DFT results

At the r2SCAN level, cubic Cs2NaCaF6 (Fm-3m) (pressurized to 6 GPa) (remark: without LO-TO splitting) shows a maximum zone-center phonon frequency (no LO-TO splitting) of 452 cm-1.
At the PET-OMAD-S (machine-learned potential) level, monoclinic Ta3NbAs4 (C2) shows a lowest Γ-point phonon frequency excluding acoustic modes (imaginary reported as negative) of 89.87 cm-1.
According to LDA, tetragonal ZrTiAu8 (P4/m) (remark: doubtful: it includes the strain energy of another functional's geometry) has an E_form of -0.41 eV per atom.
At the HSE06 level, tetragonal IrAgCu2 (P4/mmm) (pressurized to 10 GPa) shows a calculated band-gap energy of 0.00 eV.